At the r²SCAN level, the (11-20) surface of Ca2NH in R-3m (3.5 Å film) shows a surface energy σ of 1.03 J m⁻².